formula & space group & method & remark & heat of formation [eV/atom] & lab value \\
\hline
tetrataenite (FeNi) & - & PBE & - & -0.06 & - \\
B5Mn3Pt3Rh6 & P-62m & PBE & - & -0.30 & - \\
HfMo2N3 & Immm & PBE & - & -0.74 & - \\
TiAl & R-3m & PET-MAD-S 1.6 (machine-learned potential) & - & -0.23 & TiAl (γ, P4/mmm): formation enthalpy -75.32 kJ/mol (300 K) \\
AgLiO6Ta2 & R3 & SevenNet-l3i5 (machine-learned potential) & - & -2.33 & - \\
ordered In0.25Ga0.75S & P3m1 & LDA & - & -0.78 & - \\
Al2COV4 & P-3m1 & SCAN & doubtful: it includes the strain energy of another functional's geometry & -0.86 & - \\
Ga3In2N6Y & P3m1 & PET-OMAD-S (machine-learned potential) & - & -0.46 & - \\
RbTlTe2 & P63/mmc & PET-OMat-S (machine-learned potential) & - & -0.38 & - \\
AsCa4Sn & I4mm & r2SCAN+rVV10 & doubtful: it includes the strain energy of another functional's geometry & -0.83 & - \\
ordered Sc0.8Ga0.2N & I4/mmm & PBEsol & - & -1.68 & - \\
AuCuInSn & P3m1 & PET-MAD-S 1.6 (machine-learned potential) & - & -0.11 & - \\
GeN4Si2 & Pm & PBE & - & -0.72 & - \\
HfI2Sr & P-3m1 & r²SCAN & doubtful: it includes the strain energy of another functional's geometry & -0.50 & - \\
CGeSnZr & P3m1 & rev-vdW-DF2 & - & 0.38 & - \\
NiRuSi4 & R-3m & PBE & - & -0.33 & - \\